DFT results

compound	symmetry	system	theory	remark	result
ScTaH2 (scandium tantalum hydride)	Pmmm, No. 47	-	DFT (PBEsol)	-	volume 11.2 Å³ per atom
KBiHf2O6	Pmm2	+3% uniaxial strain along [100]	DFT (PBE)	-	calculated band gap 3.24 eV
TiGe	F-43m	-	DFT (r2SCAN)	-	volume 24.6 Å³ per atom
La8Te	P-62m	+4.5% biaxial strain in the (11-20) plane	DFT (PBEsol)	-	lattice constant a 9.816 Å; lattice constant c 4.000 Å; density 6.442 g/cm³; mean distance to the nearest neighbour 3.383 Å; shortest distance from Te to its first shell of neighbours 3.220 Å; longest distance from Te to its first shell of neighbours 4.000 Å
Ta7WC6Si2	Cm, No. 8	-0.8% uniaxial strain along [001]	DFT (PBE)	-	calculated band gap 0.00 eV
In2SbI	P63mc, No. 186	-	PBE+D3(BJ)	-	lattice constant a 4.592 Å; lattice constant c 17.56 Å; density 4.952 g/cm³; mean distance to the nearest neighbour 2.930 Å; shortest distance from I to its first shell of neighbours 3.146 Å; longest distance from I to its first shell of neighbours 3.146 Å
Sr2N (strontium nitride)	R-3m, No. 166	+1.6% uniaxial strain along [0001]	PET-OMAD-S (machine-learned potential)	without LO-TO splitting	highest zone-center phonon 347 cm⁻¹
LiPd4PBi2	P4/mmm	-	MACE-MPA-0 (machine-learned potential)	-	elastic constant C11 65.14 GPa; elastic constant C12 33.83 GPa; elastic constant C13 20.72 GPa; elastic constant C33 69.38 GPa; elastic constant C44 -7.72 GPa